{"compound": "monoclinic lutetium disilicate(132) slab", "space_group": "C2/m, No. 12", "method": "r2SCAN meta-GGA", "specific surface energy [J m⁻²]": 1.36}
{"compound": "cubic As₂Mg₄Te", "space_group": "Fd3̄m, No. 227", "method": "HSE06 hybrid DFT", "theoretical bandgap energy [eV]": 1.87}
{"compound": "rhombohedral CaClMgSb", "space_group": "R3̄m, No. 166", "method": "r2SCAN+rVV10", "incompressibility [GPa]": 45}
{"compound": "orthorhombic B₁₂MgSi₂", "space_group": "Imma, No. 74", "method": "HSE06 hybrid DFT", "theoretical smallest direct gap [eV]": 1.47}
{"compound": "tetragonal ordered AlSb₀.₅P₀.₅", "space_group": "I4̄2d, No. 122", "method": "DD-RSH-CAM with spin-orbit coupling", "theoretical minimum direct energy gap less the fundamental gap with the dielectric-dependent range-separated hybrid DD-RSH-CAM [eV]": 0.00}
{"compound": "rhombohedral N₂ScTh", "space_group": "R3̄m, No. 166", "method": "r2SCAN meta-GGA", "E_form [eV per atom]": -1.80}
{"compound": "monoclinic InNZr₄", "space_group": "P2/m, No. 10", "method": "r2SCAN meta-GGA", "shear modulus [GPa]": 55, "tensile modulus [GPa]": 142}
{"compound": "Er5Pd2Cu", "space_group": "I4/mcm", "method": "r2SCAN meta-GGA", "average volume per atom [A^3/atom]": 23.5}